Relaxed structures from a DFT study of interstitial H in amorphous In-Mg-Zn oxide (In:Mg:Zn = 3:1:2)

They can include metastable forms and reference structures, such as a clean host or a free molecule. Learned potentials proposed many of the starting structures, and made any amorphous part.

A periodic cell (HIn36Mg12O90Zn24, charge +1), relaxed in HSE06:
163
Lattice="12.78 0 0 0 12.78 0 0 0 12.78" pbc="T T T"
O 11.08 10.196 0.1
Zn 8.416 3.351 0.32
Zn 1.66 4.503 0.297
O 10.436 2.737 0.515
In 10.929 4.925 0.451
Zn 4.658 9.099 0.55
O 8.698 7.92 0.659
Mg 11.691 11.997 0.722
O 9.473 12.62 0.687
Mg 7.763 11.447 0.829
O 3.217 3.435 0.858
O 0.825 11.478 0.928
O 11.491 6.911 0.985
In 4.41 11.998 1.058
O 8.895 5.059 1.163
In 7.154 6.492 1.187
O 2.412 6.32 1.434
O 3.048 0.605 1.541
O 0.024 4.591 1.471
Mg 1.619 9.841 1.61
In 12.543 2.569 1.748
O 5.655 5.073 1.692
O 5.551 7.884 1.717
O 3.567 10.225 1.809
O 6.294 12.588 1.807
Zn 6.484 1.742 1.908
O 12.052 0.647 2.034
H 10.962 10.328 1.962
O 8.248 2.43 2.209
In 9.918 1.104 2.314
In 0.496 6.505 2.324
In 9.857 7.478 2.383
O 0.345 8.572 2.387
Mg 1.252 12.677 2.436
O 7.889 10.419 2.542
Zn 3.291 2.798 2.667
In 4.174 6.465 2.668
O 11.171 10.958 2.681
Zn 6.828 8.786 2.974
O 1.458 2.031 3.066
In 9.147 4.149 3.123
O 7.922 7.144 3.171
O 5.198 2.364 3.259
O 10.848 2.842 3.36
O 10.525 5.695 3.36
Zn 6.401 11.496 3.532
O 1.481 10.948 3.605
O 3.462 4.542 3.704
O 3.248 8.043 3.849
O 10.376 8.758 3.936
In 12.449 9.774 3.99
In 3.534 10.152 3.972
In 9.458 10.887 3.994
O 9.731 0.308 4.241
In 5.489 4.216 4.289
O 0.775 5.971 4.312
O 5.666 9.431 4.415
O 4.613 11.998 4.401
O 5.535 6.306 4.471
O 7.693 4.326 4.61
Zn 5.129 1.131 4.755
Zn 11.743 5.495 4.848
Mg 7.453 6.332 4.862
Zn 1.746 7.625 4.989
O 7.669 11.432 5.035
In 1.547 1.993 5.075
In 10.895 1.996 5.241
Zn 2.388 5.058 5.215
Mg 4.574 7.726 5.448
O 3.372 1.33 5.703
O 0.422 8.826 5.715
Zn 8.378 0.298 5.791
O 10.482 10.489 5.836
O 12.658 1.19 5.851
O 6.62 1.252 6.051
In 9.983 8.407 6.062
Zn 7.56 3.013 6.197
O 11.372 3.984 6.202
O 2.987 6.646 6.19
O 3.349 9.925 6.208
In 6.564 10.146 6.221
O 5.252 3.636 6.291
O 11.164 6.681 6.257
O 1.755 3.573 6.404
O 9.32 1.962 6.532
O 8.418 6.941 6.479
In 3.675 12.119 6.47
Zn 1.496 9.944 6.944
O 5.67 8.382 7.046
In 9.733 5.273 7.09
Mg 3.576 2.795 7.19
Mg 12.615 7.622 7.315
O 1.74 11.846 7.332
O 8.285 9.536 7.351
O 5.468 11.48 7.379
Zn 0.177 0.253 7.475
O 8 4.255 7.626
In 0.073 3.963 7.729
In 9.894 10.845 7.878
O 8.424 12.525 7.858
In 6.408 0.433 8.036
Zn 2.753 6.169 8.033
O 10.972 8.671 8.023
Zn 4.193 9.222 8.005
In 5.858 4.424 8.128
O 11.222 12.514 8.143
O 0.683 5.993 8.174
O 3.792 0.892 8.289
In 7.338 7.879 8.265
In 9.826 1.261 8.471
O 3.724 4.425 8.467
O 1.039 8.85 8.511
O 10.627 5.544 8.949
O 6.184 2.467 9.015
O 11.239 2.712 9.074
O 6.385 6.15 9.113
O 3.495 7.659 9.12
O 0.721 0.753 9.351
Mg 10.43 7.417 9.426
In 2.442 12.314 9.362
Zn 12.231 9.429 9.483
O 3.725 10.529 9.507
O 1.006 3.735 9.614
Zn 4.563 1.494 9.945
O 10.721 10.648 9.89
O 8.645 7.478 9.984
O 6.29 8.96 10.032
Mg 12.084 12.149 9.954
Zn 10.112 4.018 10.088
O 6.054 0.107 10.16
In 0.052 5.727 10.213
Mg 2.949 4.295 10.291
In 2.304 9.078 10.278
O 0.899 10.868 10.281
O 9.066 1.25 10.445
Mg 7.743 5.758 10.512
In 5.037 7.116 10.528
In 5.636 10.877 10.542
O 11.954 7.694 10.639
In 7.265 2.124 10.744
In 12.689 2.249 10.652
O 8.392 3.995 11.035
O 3.806 2.675 11.154
O 4.4 5.293 11.241
O 11.559 4.513 11.346
O 1.697 5.642 11.475
O 2.93 12.623 11.457
O 11.814 0.379 11.599
In 7.836 8.547 11.628
Zn 9.845 10.791 11.561
O 3.83 8.325 11.759
O 8.004 10.588 11.812
O 6.741 6.738 11.894
Zn 1.389 11.538 11.99
Zn 10.104 1.145 12.078
O 1.365 8.855 12.357
In 2.68 1.633 12.545
Zn 2.472 7.14 12.471
O 0.818 2.537 12.553
In 12.12 8.506 12.586
O 5.439 10.759 12.582
O 6.546 2.59 12.69
In 4.981 4.077 12.728

A periodic cell (HIn36Mg12O90Zn24, charge +1), relaxed in r2SCAN:
163
Lattice="12.78 0 0 0 12.78 0 0 0 12.78" pbc="T T T"
O 0.858 8.596 0.236
Zn 8.427 3.319 0.267
Zn 1.608 4.497 0.316
O 9.371 8.219 0.31
O 10.424 2.666 0.492
In 10.917 4.92 0.466
Zn 4.543 9.092 0.532
Mg 7.623 11.449 0.679
O 9.472 12.531 0.689
O 3.148 3.419 0.846
In 4.31 12.012 0.763
O 8.874 5.063 1.097
In 6.965 6.292 1.102
O 0.761 11.51 1.05
O 11.496 6.888 1.188
H 0.618 8.361 1.169
Mg 11.47 11.625 1.278
O 3.049 0.63 1.539
O 12.753 4.535 1.496
O 2.335 6.248 1.454
O 5.437 7.797 1.589
O 6.202 12.635 1.631
In 12.472 2.494 1.728
O 5.529 4.923 1.673
Zn 6.407 1.759 1.83
O 3.537 10.278 1.765
Mg 1.57 9.962 1.859
O 11.941 0.574 2.129
O 8.176 2.461 2.169
In 9.819 1.124 2.293
In 0.451 6.422 2.426
In 9.786 7.546 2.403
O 7.713 10.399 2.354
Mg 1.293 12.757 2.461
Zn 3.301 2.757 2.633
In 4.103 6.409 2.659
O 7.783 7.037 2.826
Zn 6.736 8.761 2.842
O 11.108 10.475 2.774
O 0.545 8.492 2.876
O 1.427 2.035 3.015
In 9.099 4.162 3.112
O 5.189 2.36 3.25
O 10.806 2.873 3.325
Zn 6.381 11.564 3.36
O 10.365 5.773 3.501
O 3.426 4.49 3.747
O 1.547 11.068 3.686
O 3.3 8.059 3.806
In 3.624 10.177 3.949
In 9.389 10.774 3.879
O 9.348 8.634 4.117
O 9.733 0.281 4.21
In 12.49 10.036 4.249
In 5.483 4.21 4.31
O 0.758 5.876 4.399
O 5.553 6.309 4.405
O 5.678 9.354 4.361
O 4.699 11.995 4.408
O 7.679 4.359 4.629
Zn 5.145 1.123 4.73
Mg 7.509 6.42 4.725
Zn 1.692 7.684 4.798
Zn 11.709 5.443 4.855
O 7.664 11.466 4.893
In 1.613 2.095 5.025
In 10.935 1.93 5.183
Zn 2.402 5.09 5.275
Mg 4.583 7.726 5.41
Zn 8.374 0.311 5.714
O 12.745 1.136 5.706
O 3.4 1.338 5.716
O 10.708 10.419 5.68
O 0.495 8.84 5.784
O 6.628 1.255 6.023
O 2.967 6.717 6.146
In 9.937 8.351 6.081
In 6.632 10.142 6.1
Zn 7.551 3.027 6.201
O 11.39 3.935 6.173
O 3.421 9.941 6.187
O 5.288 3.632 6.324
O 11.172 6.659 6.261
O 9.324 1.991 6.454
O 1.794 3.58 6.458
O 8.372 6.829 6.501
In 3.728 12.131 6.496
O 5.739 8.382 6.979
Zn 1.599 9.923 6.959
In 9.725 5.194 7.053
Mg 3.615 2.784 7.24
O 8.369 9.53 7.242
Mg 12.658 7.621 7.268
Zn 0.34 0.304 7.36
O 5.551 11.422 7.364
O 1.819 11.809 7.408
In 0.073 4.003 7.719
O 8.044 4.158 7.725
In 9.994 10.889 7.7
O 8.461 12.527 7.771
Zn 4.352 9.327 7.944
O 11.307 12.607 7.923
In 6.392 0.457 8.012
Zn 2.805 6.213 7.985
O 11.015 8.67 7.981
In 5.884 4.421 8.172
O 0.733 6.032 8.172
In 7.36 7.841 8.203
O 3.933 0.868 8.318
In 9.843 1.284 8.395
O 3.738 4.479 8.47
O 1.032 8.869 8.532
O 10.707 5.495 8.897
O 11.27 2.722 9.025
O 3.6 7.72 9.029
O 6.175 2.469 9.052
O 6.388 6.159 9.155
O 0.843 0.786 9.262
Mg 10.459 7.373 9.314
Zn 12.202 9.438 9.477
O 3.856 10.581 9.471
In 2.532 12.322 9.481
O 1.018 3.777 9.615
O 10.755 10.755 9.713
Mg 12.143 12.207 9.696
O 8.688 7.465 9.903
O 6.315 8.925 10.024
Zn 4.597 1.405 10.101
Zn 10.134 4 10.06
In 2.397 9.155 10.102
O 6.2 0.121 10.166
In 0.041 5.751 10.199
Mg 2.941 4.38 10.281
O 0.981 10.872 10.344
O 9.187 1.178 10.443
Mg 7.789 5.756 10.491
In 5.029 7.193 10.543
In 5.798 10.896 10.524
In 12.724 2.255 10.587
O 11.9 7.723 10.619
In 7.359 2.063 10.706
O 8.43 3.978 11.017
O 3.768 2.754 11.124
O 4.398 5.4 11.291
O 11.918 0.378 11.387
O 11.531 4.557 11.35
Zn 9.857 11.096 11.383
O 1.667 5.653 11.489
In 7.972 8.614 11.54
O 3.386 12.743 11.456
O 8.027 10.692 11.61
O 3.538 8.395 11.743
O 6.879 6.829 11.905
Zn 0.397 11.452 12.043
Zn 10.246 1.036 12.103
O 11.371 10.502 12.413
In 2.626 1.623 12.521
O 0.758 2.516 12.542
Zn 2.272 7.171 12.53
In 11.444 8.455 12.537
O 6.55 2.571 12.631
In 4.907 3.974 12.643
O 5.53 10.636 12.565

A periodic cell (HIn36Mg12O90Zn24, charge +1), relaxed in HSE06:
163
Lattice="12.78 0 0 0 12.78 0 0 0 12.78" pbc="T T T"
O 0.837 8.575 0.234
Zn 8.426 3.334 0.263
Zn 1.607 4.491 0.296
O 9.38 8.178 0.3
O 10.44 2.69 0.491
In 10.918 4.919 0.489
Zn 4.522 9.097 0.52
Mg 7.666 11.459 0.711
O 9.491 12.545 0.705
O 3.153 3.417 0.828
In 4.327 12.012 0.795
O 0.768 11.5 1.049
O 8.876 5.066 1.116
In 6.963 6.308 1.104
O 11.499 6.878 1.222
H 0.614 8.389 1.178
Mg 11.488 11.635 1.282
O 3.043 0.621 1.494
O 12.764 4.532 1.494
O 2.349 6.257 1.451
O 5.519 4.952 1.63
O 5.438 7.811 1.583
O 6.212 12.631 1.641
In 12.494 2.499 1.713
Zn 6.414 1.763 1.835
O 3.546 10.284 1.782
Mg 1.582 9.976 1.881
O 11.961 0.598 2.101
O 8.197 2.443 2.15
In 9.846 1.121 2.305
In 0.48 6.435 2.41
In 9.778 7.496 2.402
O 7.733 10.405 2.374
Mg 1.307 12.757 2.44
Zn 3.302 2.803 2.63
In 4.116 6.421 2.653
O 7.775 7.054 2.83
Zn 6.731 8.771 2.84
O 11.141 10.575 2.828
O 0.553 8.503 2.859
O 1.447 2.035 3.024
In 9.09 4.129 3.11
O 5.19 2.375 3.257
O 10.805 2.865 3.336
Zn 6.396 11.555 3.383
O 10.313 5.744 3.529
O 3.439 4.52 3.737
O 1.56 11.071 3.693
O 3.312 8.063 3.808
In 9.408 10.77 3.901
In 3.633 10.18 3.961
O 9.459 8.635 4.084
O 9.73 0.306 4.22
In 12.506 10.03 4.243
In 5.469 4.213 4.336
O 0.742 5.89 4.377
O 5.562 6.304 4.399
O 5.686 9.373 4.366
O 4.701 11.999 4.413
O 7.66 4.333 4.606
Zn 5.14 1.133 4.74
Mg 7.517 6.386 4.713
Zn 1.7 7.684 4.804
Zn 11.695 5.456 4.854
O 7.688 11.449 4.911
In 1.602 2.061 5.032
In 10.919 1.945 5.197
Zn 2.381 5.086 5.257
Mg 4.592 7.718 5.401
Zn 8.38 0.306 5.733
O 12.723 1.16 5.724
O 3.388 1.329 5.718
O 10.691 10.412 5.713
O 0.491 8.844 5.777
O 6.632 1.253 6.037
O 2.969 6.708 6.133
In 9.938 8.352 6.076
In 6.634 10.143 6.109
Zn 7.562 3.02 6.205
O 11.384 3.948 6.193
O 3.422 9.952 6.187
O 5.272 3.63 6.33
O 11.166 6.667 6.265
O 1.78 3.572 6.434
O 9.337 1.984 6.491
O 8.378 6.836 6.478
In 3.731 12.132 6.502
O 5.747 8.383 6.972
Zn 1.6 9.921 6.957
In 9.724 5.209 7.061
Mg 3.608 2.78 7.234
O 8.362 9.517 7.247
Mg 12.644 7.627 7.273
O 5.554 11.433 7.347
Zn 0.313 0.272 7.352
O 1.82 11.811 7.395
In 0.078 4.019 7.709
O 8.024 4.194 7.692
In 9.981 10.872 7.716
O 8.464 12.52 7.788
Zn 4.354 9.321 7.932
O 11.293 12.585 7.943
In 6.399 0.449 8.016
Zn 2.806 6.219 7.976
O 11.006 8.66 7.991
In 5.878 4.408 8.175
O 0.721 6.034 8.179
In 7.361 7.826 8.186
O 3.922 0.863 8.311
In 9.847 1.262 8.423
O 3.734 4.476 8.461
O 1.035 8.868 8.531
O 10.69 5.494 8.894
O 6.187 2.46 9.049
O 3.604 7.725 9.023
O 11.254 2.705 9.063
O 6.381 6.157 9.142
O 0.832 0.764 9.254
Mg 10.451 7.364 9.32
Zn 12.199 9.419 9.483
O 3.849 10.583 9.457
In 2.521 12.319 9.463
O 0.994 3.772 9.601
O 10.748 10.742 9.722
Mg 12.139 12.189 9.703
O 8.673 7.466 9.89
O 6.307 8.93 10.038
Zn 4.586 1.38 10.102
Zn 10.142 4.008 10.084
In 2.406 9.161 10.085
O 6.202 0.101 10.151
In 0.038 5.749 10.199
Mg 2.946 4.379 10.27
O 0.985 10.858 10.344
O 9.164 1.189 10.459
Mg 7.773 5.761 10.486
In 5.027 7.197 10.528
In 5.774 10.893 10.526
In 12.739 2.22 10.56
O 11.891 7.717 10.625
In 7.35 2.076 10.706
O 8.414 3.988 11.012
O 3.781 2.767 11.116
O 4.409 5.406 11.266
O 3.376 0 11.401
O 11.912 0.365 11.382
O 11.503 4.64 11.367
Zn 9.861 11.069 11.4
O 1.668 5.646 11.472
In 7.975 8.6 11.537
O 3.52 8.39 11.726
O 8.034 10.661 11.663
O 6.882 6.832 11.909
Zn 0.379 11.419 12.044
Zn 10.254 1.05 12.108
O 11.364 10.472 12.444
In 2.639 1.631 12.498
O 0.766 2.507 12.511
Zn 2.257 7.167 12.521
In 11.439 8.425 12.546
O 5.48 10.652 12.546
O 6.543 2.586 12.621
In 4.902 3.99 12.622

A periodic cell (HIn36Mg12O90Zn24, charge +1), relaxed in r2SCAN:
163
Lattice="12.78 0 0 0 12.78 0 0 0 12.78" pbc="T T T"
Zn 8.466 3.326 0.27
Zn 1.65 4.508 0.303
O 10.464 2.705 0.477
In 10.945 4.966 0.457
O 8.712 7.93 0.631
Zn 4.685 9.109 0.587
O 9.487 12.536 0.684
Mg 7.703 11.432 0.785
O 3.228 3.465 0.864
O 11.531 6.974 1.013
O 0.792 11.381 1.007
O 8.903 5.055 1.122
In 4.363 12.012 1.072
In 7.16 6.48 1.18
Mg 11.55 11.609 1.165
Mg 1.65 9.681 1.33
O 2.446 6.327 1.421
O 0.029 4.625 1.473
O 3.024 0.641 1.568
In 12.497 2.582 1.7
O 5.677 5.045 1.728
O 5.56 7.885 1.731
O 3.51 10.224 1.841
O 6.282 12.619 1.785
O 12.029 0.63 1.936
Zn 6.475 1.769 1.864
O 8.248 2.437 2.159
In 9.91 1.095 2.285
In 0.534 6.543 2.318
In 9.857 7.497 2.362
Mg 1.197 12.744 2.387
O 7.847 10.426 2.517
O 0.542 8.616 2.56
Zn 3.28 2.781 2.654
In 4.183 6.446 2.676
O 1.419 2.064 3.007
Zn 6.846 8.79 2.981
O 11.261 11.044 2.979
In 9.149 4.141 3.101
O 7.917 7.123 3.15
O 5.188 2.345 3.232
O 10.861 2.839 3.321
O 10.541 5.686 3.309
Zn 6.468 11.576 3.505
O 3.441 4.511 3.718
O 3.287 8.028 3.87
O 1.576 11.299 3.898
O 10.302 8.691 3.978
In 3.661 10.108 3.977
In 9.475 10.901 3.973
In 12.294 9.689 4.051
O 9.65 0.376 4.239
In 5.49 4.188 4.271
O 0.785 5.971 4.317
O 4.693 11.972 4.397
O 5.53 6.276 4.486
O 5.692 9.332 4.459
O 7.705 4.31 4.614
Zn 5.127 1.124 4.728
Zn 11.745 5.485 4.806
Mg 7.448 6.318 4.848
H 1.403 11.65 4.784
Zn 1.743 7.647 4.949
In 1.555 2.053 5.018
O 7.684 11.419 5.038
In 10.895 1.958 5.209
Zn 2.392 5.076 5.23
Mg 4.582 7.691 5.487
O 12.69 1.091 5.698
O 3.368 1.321 5.675
O 0.446 8.845 5.725
Zn 8.357 0.31 5.787
O 10.47 10.457 5.848
O 6.6 1.246 6.034
O 11.389 3.952 6.142
In 9.927 8.382 6.09
Zn 7.556 2.999 6.186
O 2.971 6.66 6.204
O 11.155 6.655 6.228
O 3.373 9.926 6.201
In 6.565 10.128 6.226
O 5.238 3.616 6.288
O 1.761 3.576 6.41
O 9.314 1.984 6.525
O 8.381 6.897 6.493
In 3.704 12.124 6.48
In 9.734 5.217 7.044
Zn 1.542 9.914 6.986
O 5.641 8.366 7.09
Mg 3.561 2.797 7.187
Mg 12.617 7.621 7.288
O 1.748 11.835 7.294
Zn 0.21 0.294 7.388
O 8.273 9.51 7.362
O 5.478 11.451 7.417
O 7.999 4.226 7.636
In 0.056 3.975 7.709
In 9.867 10.88 7.834
O 8.398 12.547 7.862
In 6.373 0.45 8.038
O 10.976 8.641 8.002
O 11.227 12.565 8.029
In 5.864 4.406 8.121
O 0.694 6.005 8.14
Zn 2.752 6.193 8.05
Zn 4.198 9.241 8.058
O 3.842 0.892 8.283
In 7.322 7.838 8.268
In 9.819 1.285 8.464
O 3.73 4.437 8.489
O 1.031 8.861 8.53
O 10.657 5.498 8.901
O 6.219 2.46 9.035
O 11.257 2.73 9.043
O 6.362 6.119 9.148
O 0.755 0.793 9.225
O 3.465 7.682 9.158
Mg 10.417 7.373 9.363
Zn 12.195 9.456 9.443
In 2.437 12.31 9.394
O 3.739 10.553 9.547
O 1.031 3.757 9.586
O 10.689 10.703 9.815
Mg 12.08 12.171 9.806
Zn 4.573 1.548 9.937
O 8.649 7.428 9.971
O 6.298 8.94 10.034
Zn 10.119 4.005 10.079
O 6.056 0.131 10.211
In 0.04 5.736 10.178
Mg 2.93 4.341 10.307
In 2.263 9.139 10.348
O 0.845 10.897 10.311
O 9.164 1.161 10.497
Mg 7.749 5.711 10.516
In 5.035 7.149 10.539
In 12.735 2.266 10.602
O 11.923 7.685 10.558
In 5.704 10.875 10.578
In 7.319 2.013 10.766
O 8.408 3.938 11.017
O 3.845 2.734 11.15
O 11.539 4.543 11.337
O 4.268 5.418 11.38
O 11.997 0.394 11.481
O 1.651 5.622 11.471
Zn 9.801 10.891 11.486
O 2.746 12.663 11.5
In 7.866 8.537 11.603
O 7.95 10.617 11.723
O 3.843 8.393 11.79
O 6.748 6.708 11.891
Zn 0.934 11.904 12.005
Zn 10.275 1.032 12.121
O 1.329 8.713 12.344
Zn 2.59 7.038 12.405
In 2.697 1.683 12.547
O 0.824 2.592 12.533
In 12.05 8.49 12.469
O 5.461 10.775 12.639
O 6.553 2.582 12.684
In 5.005 4.088 12.722
O 11.058 10.197 12.706

A periodic cell (HIn36Mg12O90Zn24, charge +1), relaxed in HSE06:
163
Lattice="12.78 0 0 0 12.78 0 0 0 12.78" pbc="T T T"
Zn 8.471 3.336 0.266
Zn 1.64 4.49 0.272
O 10.486 2.719 0.484
In 10.947 4.976 0.487
O 8.722 7.902 0.633
Zn 4.671 9.112 0.57
O 9.529 12.544 0.72
O 3.228 3.461 0.84
Mg 7.785 11.437 0.837
O 11.547 6.976 1.042
O 0.802 11.391 0.995
O 8.908 5.052 1.132
In 4.405 12.002 1.134
In 7.16 6.486 1.175
Mg 11.568 11.601 1.205
Mg 1.657 9.699 1.33
O 2.462 6.333 1.421
O 3.046 0.629 1.518
O 0.037 4.614 1.471
In 12.514 2.574 1.682
O 5.667 5.073 1.684
O 5.57 7.901 1.722
O 6.317 12.603 1.8
O 12.05 0.637 1.947
Zn 6.49 1.767 1.869
O 3.521 10.225 1.855
O 8.269 2.426 2.148
In 9.937 1.103 2.305
In 0.563 6.533 2.309
In 9.847 7.479 2.373
Mg 1.236 12.747 2.366
Zn 3.292 2.822 2.643
O 0.573 8.603 2.552
O 7.89 10.424 2.554
In 4.204 6.458 2.668
O 1.446 2.07 3.005
Zn 6.857 8.786 2.984
O 11.286 11.041 3.025
In 9.144 4.129 3.095
O 7.914 7.116 3.148
O 5.201 2.362 3.237
O 10.857 2.839 3.335
O 10.519 5.673 3.315
Zn 6.489 11.553 3.535
O 3.462 4.537 3.711
O 3.312 8.03 3.874
O 1.654 11.327 3.869
O 10.311 8.671 3.983
In 12.281 9.619 4.022
In 3.673 10.11 3.984
In 9.496 10.913 4.007
O 9.658 0.383 4.248
In 5.486 4.194 4.298
O 0.778 5.978 4.304
O 4.703 11.978 4.391
O 5.547 6.275 4.482
O 5.71 9.36 4.459
O 7.699 4.3 4.596
Zn 5.129 1.132 4.734
H 1.418 11.638 4.749
Zn 11.735 5.494 4.806
Mg 7.462 6.307 4.846
Zn 1.759 7.644 4.946
In 1.554 2.028 5.012
O 7.702 11.415 5.068
In 10.885 1.979 5.222
Zn 2.384 5.073 5.217
Mg 4.595 7.681 5.481
O 12.675 1.127 5.701
O 3.363 1.316 5.67
O 0.442 8.838 5.706
Zn 8.362 0.315 5.804
O 10.426 10.434 5.882
O 6.606 1.256 6.047
In 9.926 8.377 6.107
Zn 7.57 3.002 6.189
O 11.382 3.964 6.168
O 2.976 6.653 6.197
O 11.148 6.658 6.232
O 3.369 9.936 6.196
In 6.564 10.133 6.239
O 5.229 3.622 6.296
O 1.751 3.566 6.387
O 8.386 6.911 6.489
In 3.697 12.126 6.473
O 9.327 1.98 6.55
Zn 1.528 9.913 6.969
In 9.731 5.236 7.064
O 5.643 8.372 7.084
Mg 3.555 2.794 7.179
Mg 12.605 7.618 7.297
O 1.737 11.834 7.264
Zn 0.17 0.254 7.357
O 8.247 9.514 7.395
O 5.471 11.472 7.393
O 7.981 4.256 7.61
In 0.065 3.985 7.701
In 9.83 10.874 7.857
O 8.394 12.557 7.884
In 6.379 0.445 8.038
Zn 2.752 6.195 8.045
O 10.968 8.625 8.017
Zn 4.178 9.227 8.039
O 11.196 12.546 8.03
In 5.858 4.401 8.128
O 0.683 6.001 8.152
O 3.807 0.888 8.276
In 7.31 7.843 8.275
In 9.821 1.277 8.489
O 3.726 4.431 8.476
O 1.031 8.857 8.518
O 10.632 5.507 8.91
O 6.218 2.453 9.033
O 11.241 2.723 9.078
O 6.356 6.125 9.139
O 0.721 0.773 9.186
O 3.462 7.684 9.158
Mg 10.408 7.372 9.387
Zn 12.19 9.445 9.445
In 2.4 12.308 9.358
O 3.706 10.555 9.526
O 1.011 3.751 9.577
O 10.669 10.695 9.819
Mg 12.061 12.156 9.795
Zn 4.562 1.526 9.924
O 8.633 7.446 9.977
O 6.283 8.96 10.05
Zn 10.127 4.017 10.11
O 6.042 0.112 10.186
In 0.039 5.736 10.184
Mg 2.943 4.33 10.294
In 2.255 9.141 10.333
O 0.823 10.88 10.294
O 9.142 1.186 10.514
Mg 7.734 5.728 10.518
In 5.028 7.151 10.536
In 12.756 2.228 10.568
O 11.925 7.686 10.571
In 5.637 10.878 10.566
In 7.306 2.036 10.762
O 8.389 3.955 11.017
O 3.848 2.723 11.14
O 4.308 5.39 11.331
O 11.512 4.629 11.361
O 1.667 5.614 11.45
O 2.674 12.71 11.425
O 11.986 0.393 11.456
Zn 9.823 10.851 11.514
In 7.853 8.539 11.616
O 3.826 8.377 11.778
O 7.979 10.588 11.806
O 6.741 6.73 11.89
Zn 0.912 11.913 11.985
Zn 10.28 1.038 12.13
O 1.325 8.718 12.339
Zn 2.561 7.046 12.406
In 2.703 1.679 12.526
O 0.825 2.578 12.506
In 12.056 8.474 12.482
O 5.387 10.79 12.602
O 6.548 2.588 12.676
In 4.998 4.089 12.707
O 11.089 10.185 12.74

A periodic cell (HIn36Mg12O90Zn24, charge -1), relaxed in r2SCAN:
163
Lattice="12.78 0 0 0 12.78 0 0 0 12.78" pbc="T T T"
Zn 8.447 3.325 0.304
Zn 1.713 4.482 0.362
O 10.433 2.729 0.496
In 10.925 4.958 0.471
O 1.039 8.163 0.632
Zn 4.597 9.048 0.577
O 8.665 7.984 0.668
Mg 7.651 11.457 0.73
O 9.438 12.578 0.657
O 3.274 3.336 0.833
In 4.281 11.94 0.901
O 0.777 11.281 0.981
In 7.138 6.452 1.14
O 11.345 6.962 1.143
Mg 11.574 11.611 1.115
O 8.892 5.042 1.15
O 0.006 4.652 1.461
O 2.533 6.086 1.494
O 2.992 0.568 1.565
In 12.52 2.579 1.713
O 5.675 5.004 1.709
O 5.536 7.841 1.694
O 6.189 12.597 1.681
O 3.497 10.185 1.794
O 12.042 0.604 1.949
Zn 6.469 1.712 1.855
Mg 1.49 9.702 1.926
O 8.227 2.416 2.2
In 0.555 6.647 2.238
In 9.923 1.105 2.269
O 7.778 10.446 2.426
Mg 1.23 12.653 2.399
In 9.756 7.504 2.48
Zn 3.312 2.744 2.65
In 4.213 6.435 2.715
Zn 6.846 8.77 2.915
O 11.24 10.829 2.868
O 1.433 2.055 2.996
In 9.107 4.141 3.138
O 7.784 7.016 3.095
O 5.222 2.332 3.232
O 0.431 8.522 3.188
O 10.867 2.866 3.3
Zn 6.399 11.524 3.43
O 10.353 5.737 3.548
O 1.57 11.086 3.712
O 3.459 4.418 3.782
O 3.276 8.059 3.823
In 9.46 10.86 3.883
In 3.597 10.174 3.966
O 9.652 8.746 4.098
O 9.749 0.355 4.217
O 0.786 5.893 4.236
In 5.498 4.178 4.304
O 5.693 9.407 4.368
In 12.478 10.144 4.375
O 4.697 12 4.414
O 5.494 6.281 4.536
Zn 5.166 1.123 4.729
O 7.667 4.316 4.65
Zn 11.782 5.528 4.815
Zn 1.578 7.73 4.78
Mg 7.443 6.348 4.877
O 7.713 11.465 4.945
In 1.6 2.082 5.005
In 10.949 1.994 5.192
Zn 2.357 5.128 5.197
Mg 4.511 7.75 5.466
Zn 8.408 0.328 5.726
O 12.732 1.133 5.704
O 3.408 1.357 5.675
O 10.706 10.514 5.772
O 0.491 8.918 5.9
O 6.641 1.236 6.031
O 2.888 6.728 6.148
In 10.005 8.404 6.111
In 6.652 10.133 6.122
Zn 7.558 3.018 6.222
O 11.41 3.988 6.158
O 3.458 9.924 6.215
O 5.325 3.604 6.325
O 11.237 6.705 6.271
O 1.777 3.593 6.42
O 9.337 2.01 6.462
O 8.427 6.882 6.529
In 3.738 12.134 6.474
O 5.764 8.377 6.994
In 9.774 5.249 7.068
Zn 1.656 9.924 7.051
Mg 3.608 2.81 7.161
Mg 12.694 7.664 7.343
O 8.397 9.557 7.276
O 1.817 11.853 7.342
Zn 0.308 0.344 7.397
O 5.558 11.412 7.373
In 0.088 4.01 7.721
O 8.072 4.186 7.706
In 10.008 10.933 7.771
O 8.476 12.557 7.794
In 6.433 0.419 8.014
Zn 2.793 6.197 7.979
O 11.061 8.723 8.05
Zn 4.388 9.319 7.993
O 11.294 12.666 7.996
O 3.914 0.851 8.249
In 5.893 4.43 8.162
O 0.736 6.032 8.188
In 7.412 7.897 8.248
In 9.845 1.352 8.415
O 3.74 4.448 8.425
O 1.127 8.842 8.594
O 10.662 5.593 8.932
O 6.199 2.468 9.018
O 11.269 2.82 8.993
O 3.656 7.656 9.044
O 6.477 6.163 9.089
O 0.851 0.934 9.22
Mg 10.514 7.464 9.425
In 2.455 12.337 9.409
Zn 12.315 9.573 9.498
O 3.83 10.566 9.488
O 1.046 3.817 9.616
O 10.726 10.802 9.773
Mg 12.089 12.324 9.824
Zn 4.614 1.492 9.929
O 8.724 7.515 9.994
O 6.326 8.928 9.998
Zn 10.162 4.074 10.068
O 0.786 11.088 10.14
O 6.111 0.124 10.171
In 0.16 5.78 10.244
In 2.493 9.036 10.201
Mg 2.987 4.267 10.262
O 9.117 1.212 10.41
Mg 7.832 5.758 10.478
In 5.092 7.038 10.523
In 5.776 10.876 10.543
In 12.723 2.35 10.615
O 12.039 7.74 10.65
In 7.329 2.116 10.721
O 8.46 3.992 11.03
O 3.694 2.577 11.088
O 4.623 5.095 11.073
O 11.836 0.616 11.384
O 11.586 4.602 11.35
Zn 9.791 10.95 11.4
O 1.838 5.612 11.485
In 7.866 8.571 11.623
O 2.909 12.469 11.584
H 1.732 9.505 11.736
O 7.947 10.665 11.663
O 3.853 8.147 11.815
O 6.799 6.713 11.857
Zn 1.294 11.279 11.992
Zn 10.161 1.097 12.086
In 2.613 1.563 12.536
O 0.828 2.612 12.569
Zn 2.46 7.104 12.597
In 11.962 8.47 12.604
O 11.08 10.249 12.589
O 5.459 10.66 12.578
O 6.584 2.558 12.664
In 5.01 4.032 12.735
